First-principles data

| formula | case | theory | remark | quadrupole coupling C_Q of ⁷¹Ga [MHz] | field-gradient asymmetry η |
|---|---|---|---|---|---|
| amorphous InGaZnO4 cooled from the melt at 270 K/ps | Ga atom (bonded to 4 O; 2.78 Å from the defect) at interstitial H (charge -1; as a hydroxyl; nearest metals Ga at 2.2 Å, Ga at 2.3 Å, Ga at 2.6 Å, Zn at 2.7 Å and Ga at 2.8 Å) | r²SCAN | such values missed their lab check; a learned potential made the glass; metals trap two of the electrons, and in HSE06 such forms are almost never as stable as charge +1; includes a lasting rearrangement of the glass | 27.6 | 0.62 |